Computed values

GGA-PBEsol predicts that the (100) surface of LaRhSi3 [I4mm] (6.4 Å film) has a surface energy σ of 1.3 J/m².